{"formula": "CuTl2P", "sg": "R3m", "xc": "optB86b-vdW", "formation enthalpy [eV/atom]": -0.02}